First-principles data

* O interstitial near the amorphous HfO$_2$/amorphous InGa$_3$Zn$_2$O$_8$ interface, 3.4 Å into the amorphous HfO2 from interface 2, bonded to 2 Hf + 1 O at charge +2, bonded to 3 Hf at charge -2: HSE06 (remark: one site in one model; a metastable level; the defect moves or rebonds away from this site; its depth differs with its charge; this method missed its lab check) 0/-1 trap level above the valence band edge of amorphous InGa$_3$Zn$_2$O$_8$ 1.75 eV, thermodynamic transition level (0/-1), energy below the conduction band minimum of amorphous InGa$_3$Zn$_2$O$_8$ 1.11 eV, 0/-1 trap level above the valence band edge of amorphous HfO$_2$ 1.67 eV, thermodynamic transition level (0/-1), energy below the conduction band minimum of amorphous HfO$_2$ 3.89 eV, 0/-2 trap level above the valence band edge of amorphous InGa$_3$Zn$_2$O$_8$ 1.50 eV, -1/-2 trap level above the valence band edge of amorphous InGa$_3$Zn$_2$O$_8$ 1.24 eV
* amorphous GaZnO_x (Ga/Zn = 1/5), O atom (bonded to 4 Zn at 1.94 to 2.16 Å), defect-free, quenched sample 7: r2SCAN (remark: such values missed their lab check; a learned potential made the glass) C_Q (e²qQ/h) of ¹⁷O 2.55 MHz, quadrupolar asymmetry parameter η$_Q$ 0.49
* the aqueous cleavage of the Cd-Se bond of Cd(OH)(H2O)2-SeH (a cluster model of CdSe) by OH⁻, 3 further explicit waters, etchant at 1 mol/L, hydrolysis: ωB97M-V/SMD//B3LYP-D4 (remark: this method missed its lab check; includes the metal's uptake of water; the metal may hold too few waters) electronic energy of the pre-reaction complex with respect to the separated reactants -112.5 kJ/mol, classical barrier height for Cd–Se bond rupture relative to separated reactants -48.1 kJ/mol, ΔE$_{elec}$ of the product complex vs. separated reactants -54.6 kJ/mol
* hydroxylated α-cristobalite SiO$_2$(101) (single silanols, 4.9 OH/nm²), band of the bend of OH bonded to Si (mixed with the Si-O stretch of OH bonded to Si; motion of the slab's own bonds; the lower in wavenumber of 2 such; one mode per cell) at the reacting site before the step O-SiMe3* + AlMe3 → O-AlMe2* + SiMe4 (earlier: SiMe3(NMe2) binds at O-H and loses NMe2 as HNMe2), 1.6 nm² cell: r2SCAN+rVV10 (remark: not checked against measurements) infrared intensity I$_⊥$ (per cell, field perpendicular to the surface plane) 0.4 km/mol
* reaction of adsorbed ZrI$_4$ with adsorbed AlH$_2$ to adsorbed AlH$_2$I and adsorbed ZrI$_3$ on Al-terminated D0₂₃-ZrAl$_3$(110): r2SCAN+rVV10//rev-vdW-DF2 (remark: the same calculation in rev-vdW-DF2 missed its lab check) E$_a$ relative to separately adsorbed reactants 1.02 eV
* C [Fd$\bar{3}$m], complex formed by a substitutional Ge impurity and a C self-interstitial, charge +1, C1 but nearly Cs symmetry: RPBE at r2SCAN's lattice length of the defect's shortest C-C bond 1.302 Å
* VC [Fm-3m], interstitial O, most stable site, O takes a site of C and pushes that atom out, O next to 6 V and 1 C, host C displaced off the lattice sites, O taken from O2 gas: r2SCAN+rVV10 on rescaled r2SCAN geometries (remark: not checked against measurements; run without spin, though r2SCAN would give the crystal moments) solution energy without ZPE correction 0.18 eV, solution energy E$_{sol}$ with r²SCAN ZPE 0.20 eV
* luzonite Ga3AlAs4 [P-43m], Zn on Ga's site, an ordered alloy, with the pure elements as reservoirs: rev-vdW-DF2 with HSE06 band edges (remark: not checked against measurements) ΔH$_f$ (E$_F$ = E$_{VBM}$ + E$_g$/2) 0.26 eV, most stable charge state with the Fermi level at midgap -1 e
* amorphous In-Ga oxide (In:Ga = 1:1), In atom (bonded to 6 O at 2.05 to 2.35 Å), defect-free, quenched sample 6: r2SCAN (remark: such values missed their lab check, which had only other elements; a learned potential made the glass) C_Q (e²qQ/h) of ¹¹⁵In 283 MHz, quadrupolar asymmetry parameter η$_Q$ 0.68
* Ru (10$\bar{1}$3)[1$\bar{2}$10] STGB (hcp), pulled along its normal at 0 K with the lateral lattice held, 44-site bicrystal 2.7 Å across at its narrowest with boundaries 13 Å apart, 450 eV cutoff, strain counted from the clean bicrystal's length, tension positive: PBEsol stress along the loading direction at 0% strain -0.5 GPa, stress along the loading direction at 3% strain 16.4 GPa, stress along the loading direction at 6% strain 29.1 GPa, stress along the loading direction at 9% strain 37.7 GPa, stress along the loading direction at 10.5% strain 40.2 GPa, stress along the loading direction at 11.25% strain 38.7 GPa
* one H sitting in an O vacancy of amorphous Sn-Zn oxide having Sn:Zn = 1:2, mean over sites: HSE06 (relaxed in HSE06) (remark: a learned potential made the glass; not checked against measurements; the RPA puts such levels lower in energy; some of its traps are shallow in r2SCAN, and may ionise in a larger cell) (+1/−1) transition level below the conduction band -0.46 eV, energy of the conduction band minimum relative to the (+1/-1) transition level, after any downhill hop at each charge -0.58 eV
* amorphous In-Ga-Zn-O (In:Ga:Zn = 2:3:1), O atom (neighbours Ga at 1.95 Å (which has 5 O), In at 2.18 Å (6 O), In at 2.18 Å (6 O), In at 2.32 Å (5 O)), defect-free, quenched sample 4, 1 eV broadening, energy scale calibrated to ZnO's measured peak: LAK with a full core hole on r2SCAN geometries (remark: not checked against measurements; a learned potential made the glass) O K-edge XAS peak cross-section (1st of 3 peaks) 0.89 Mb, O K-edge XAS peak cross-section (peak 2 of 3) 0.89 Mb, O K-edge NEXAFS cross section at the 3rd of 3 maxima 0.35 Mb
* zinc blende ZnS with Mg on 16.7% of the cation sites, stress-free, one quasi-random Zn40Mg8S48 cell: r2SCAN+rVV10 effective CN of Zn 4.0, mean bond distance of Zn to its bonded neighbours 2.331 Å, effective CN of Mg 4.0, mean bond distance of Mg to its bonded neighbours 2.418 Å, effective CN of S 4.0, mean bond distance of S to its bonded neighbours 2.343 Å
* HfO$_2$ [Pca2$_1$], complex formed by a C substitutional on O and a C substitutional on O, charge -1, at a 4-fold site of O, C1 symmetry: PBEsol at r2SCAN's lattice d(C–C) at the defect 1.472 Å
* amorphous In-Ga oxide (In:Ga = 1:5), Ga atom (bonded to 5 O; 3.40 Å from the defect) at an O vacancy holding one H (charge +1; as H on metal; the missing O was bonded to 3 Ga; nearest metals Ga at 1.9 Å, Ga at 2.2 Å, Ga at 2.5 Å, Ga at 3.4 Å and Ga at 3.4 Å): HSE06 on r2SCAN geometries (remark: such values missed their lab check; a learned potential made the glass; includes a lasting rearrangement of the glass) ⁷¹Ga quadrupole coupling constant (C_Q) 12.0 MHz
* GaAl$_3$P$_4$ [P$\bar{4}$3m], Ag substitutional on Al, an ordered alloy: DD-RSH-CAM distance between Ag and its nearest neighbor P in the +1 charge state 2.51 Å, distance of the Ag atom from the lattice site, charge +1 0.01 Å, distance between Ag and its nearest neighbor P in the 0 charge state 2.46 Å, distance of the Ag atom from the lattice site, charge 0 0.06 Å, distance between Ag and its nearest neighbor P in the -1 charge state 2.47 Å, distance of the Ag atom from the lattice site, charge -1 0.02 Å
* aqueous conversion of [Mo(OH)$_4$(H$_2$O)$_2$] and C$_6$H$_8$O$_7$ into [Mo(C$_6$H$_6$O$_7$)(OH)$_2$(H$_2$O)] with elimination of 3 H$_2$O, ligand, in any protonation state: citrate: r2SCAN-D4/SMD//B3LYP-D4 with 12 explicit outer waters (remark: not checked against measurements, and ωB97M-V/SMD's mean absolute error on binding constants is 2.5 log units) base-10 logarithm of the equilibrium constant at 25 °C 9.3
* solid Ta(iPr-amd)(C5Me5)(NtBu), molecular crystal, space group P212121, 4 formula units per primitive cell: r2SCAN-D4//rev-vdW-DF2 (remark: the same calculation in rev-vdW-DF2 missed its lab check on differences between like compounds) static sublimation energy without vibrational contributions 112.5 kJ/mol, ΔH$_{sub}$(298 K) estimated as ΔE$_{static}$ − 2RT 107.5 kJ/mol, D4 dispersion contribution to the static sublimation energy 80.3 kJ/mol
* SiH$_3$CH$_3$* → SiH$_2$CH$_3$* + H* over Si-terminated CoSi$_2$(111) in the presence of 5.4 CH$_3$ per nm², 1.12 nm² cell: r2SCAN+rVV10//rev-vdW-DF2 (remark: the same calculation in rev-vdW-DF2 missed its lab check on clean surfaces' barriers; the surface itself rearranges; DFT didn't follow the whole path; it binds differently on the clean surface) change in apparent activation energy relative to the clean surface, both measured from the gas phase 0.35 eV
* gas-phase reaction MoH2Cp2 + Si(CH3)(OSiH3)3 → MoH2(CH3)Cp + Si(OSiH3)3(cyclo[CHCHCHCHCH]), second reactant: a molecular model of a methyl; surface modeled: a low-k organosilicate: PBE0-D3(BJ)//ωB97X-D3(BJ) (remark: not checked against measurements) enthalpy of reaction at 298 K 305.0 kJ/mol
* Mo [Im$\bar{3}$m], randomly distributed Ta_Mo substitutional defects, 12.0 per 100 lattice sites: PBEsol atomic RMSD from ideal lattice sites 0.02 Å, ε$_{max}$, largest principal strain against the volume-matched perfect crystal, in any cell, ±2 pp 0.1 %
* O vacancy in the interfacial region between Al$_2$O$_3$ and the In-terminated InP(001) substrate, 1.1 Å into the amorphous Al2O3 from interface 1, the upper cation-terminated (001) face of InP against Al2O3, at a site bonded to 2 Al + 1 In: HISS (remark: one site in one model; a lower structure may be missing; the same calculation in HSE06 missed its lab check) effective correlation energy U_eff at charge state +1 0.28 eV
* AlSb [F$\bar{4}$3m], primary knock-on aluminum atom, bonded to 4 Sb, 144-atom cell at 0 K, kicked along [0.27 -0.77 1], 48° from pointing at a bonded neighbour, on a line that passes 1.1 Å from the Al atom 4.2 Å ahead, one trajectory after a recoil of 9.95 eV: r2SCAN (remark: not checked against measurements) trajectory's peak potential energy above that of the defect-free crystal 8.24 eV
* diamond cubic Si, complex formed by a substitutional Se impurity and Ni in an interstitial position, charge +1, spin 1/2, about Cs symmetry, nucleus: Si with 4 Si at 2.35 to 2.36 Å, 9.17 Å from the atom with the most spin: DD-PBE0 on HSE06 geometries (remark: probably depends on the cell's size) ∫(ρ↑ − ρ↓) dV over the atom's Voronoi cell 0.010 electrons
* Zn4SeS3 [P-43m], Ag on Zn's site, an ordered alloy: DD-RSH-CAM distance between Ag and its nearest neighbor S in the +1 charge state 2.40 Å, distance of the Ag atom from the lattice site, charge +1 0.19 Å, distance between Ag and its nearest neighbor S in the 0 charge state 2.44 Å, distance of the Ag atom from the lattice site, charge 0 0.11 Å, distance between Ag and its nearest neighbor S in the -1 charge state 2.47 Å, distance of the Ag atom from the lattice site, charge -1 0.12 Å
* otherwise clean Si(001)-2×1, with its top layer of Ge, reaction GeH3* → GeH2* + H* (decomposition of an adsorbed fragment; the group's H moves to a surface Ge atom that is three or more bonds from its site, and its Ge atom bonds to a surface Ge atom that is two bonds from its site) at the two atoms of one dimer (Ge-GeH3 and Ge-H), 2.36 nm² cell: r2SCAN+rVV10 (remark: this method missed its lab check on barriers; a state with two lone dangling bonds may have a lower, spin-polarized form) forward activation energy 0.98 eV, reverse reaction barrier 1.04 eV
* La–Sc co-doped polar o-phase ZrO$_2$ (Pca2_1) with La on 6.25% and Sc on 6.25% of cation sites, compensated by vacancies on 3.12% of O sites, stress-free, one quasi-random Zr28La2Sc2O62 cell, uniform polarization reversal with the polar and spacer layers swapping roles: r2SCAN (remark: not checked against measurements; a more distorted form of the stress-free polar phase is lower; includes an atom's hop to another site) polarisation switching barrier 25.4 meV per formula unit, energy difference between the reversed and initial states at fixed dopant positions -1.2 meV per formula unit, half the switched polarization along c 41.4 μC/cm²
* unmodified ($\bar{1}$11) face of monoclinic-phase ZrO$_2$, ligand transfer O* + COCl2 → O-COCl* + Cl*, which hands Cl to a top Zr atom (originally bonded to 6 O), 1.33 nm² cell: r2SCAN+rVV10 (remark: not checked against measurements) pre-reaction adsorption energy, negative for a bound state -0.88 eV, reaction energy from the separated reactants to the product -2.94 eV
* ZnEt2 adsorbed on hydroxylated tetragonal SrTiO3(001), SrO-ended, with 3.3 OH that bridge two Sr and 3.3 lattice OH per nm², coverage 0.83 per nm², intact: r2SCAN+rVV10 (remark: the real surface's reconstruction is left out; the surface is metastable, as it has a lower form; a bond of the surface opens) Bader charge on the adsorbate (net, positive for electron loss) -0.15 e, adsorbate-induced shift of the vacuum level 0.69 eV
* CH$_3$CH$_2$CH$_2$CH$_2$(a) → CH$_3$CH$_2$CH$_2$CH(a) + H(a) on the Rh(100) facet: harmonic transition-state theory on RPBE//rev-vdW-DF2 log₁₀ of the forward rate constant k$_f$ (s⁻¹) at 200 °C 11.2, log₁₀ of the forward rate constant k$_f$ (s⁻¹) at 300 °C 11.6, log₁₀ of the forward rate constant k$_f$ (s⁻¹) at 400 °C 11.8, lg(k$_{rev}$/s⁻¹) at 300 °C, site-normalised, unit coverages 8.8
* amorphous GaZnO_x (Ga/Zn = 1/1), O atom (bonded to 1 Ga and 3 Zn; 3.50 Å from the defect) at interstitial H (charge -1; as a hydroxyl; nearest metals Zn at 2.3 Å, Zn at 2.5 Å, Zn at 2.6 Å, Zn at 2.6 Å and Ga at 2.8 Å): r2SCAN (remark: not checked against measurements; a learned potential made the glass; metals trap two of the electrons; without the cell's charged background, about 0.2 eV higher per unit of positive charge; with the core hole its sign may differ) initial-state ΔBE(O 1s) vs. the O mean in the defect-free film -0.02 eV, initial-state oxygen 1s core-electron binding energy minus that of the same atom without the defect -0.17 eV
* hexagonal La2O3 [P-3m1], N on O's site next to Zr on La's site, charge -2, at a 6-fold site of O, Cs symmetry: HSE06 at r2SCAN's lattice d(N–Zr) at the defect 2.063 Å